Simulation summary

| formula | system | method | remark | Bader charge on Hf [e] | sum of the Bader charges of the ligands [e] | outward atomic displacement of Hf [Å] | shortest bond distance from the Hf atom to the surface [Å] | no. of Hf-surface bonds left |
|---|---|---|---|---|---|---|---|---|
| bare amorphous HfO2 | top Hf atom (originally bonded to 5 O) carrying 3 hfac (the surface has 3 H on its O atoms), 1.19 nm² cell | r2SCAN+rVV10 | crowded by its periodic images; one patch of a glass that a learned potential made | 2.78 | -2.35 | 2.47 | 2.04 | 2 |